GeBi<sub>2</sub>STe<sub>3</sub>, two-dimensional crystal
functional: GGA-PBE
remark: doubtful
electron affinity χ: 4.87 eV